First-principles data

HSE06 on r²SCAN geometries predicts that a Zn atom (bonded to 5 O; 1.99 Å from the defect) at an O vacancy (charge +2; the missing O was bonded to 1 In and 3 Zn; nearest metals Zn at 2.0 Å, Zn at 2.1 Å, In at 2.3 Å, Zn at 2.6 Å and In at 3.2 Å) in amorphous InGaZnO4 (remark: such values missed their lab check; a learned potential made the glass) has a quadrupole coupling C_Q of ⁶⁷Zn of 21.1 MHz.